compound	symmetry	theory	Frohlich constant for electrons	polaron binding energy E_pol (electron) [meV]	polaronic electron mass [m_e]	hole polaron coupling constant (Froehlich alpha)	binding energy E_pol of a hole polaron [meV]	hole polaron effective mass [m_e]
TeO2	P-1	DFT-r2SCAN	2.32	139	1.4	4.27	263	8.9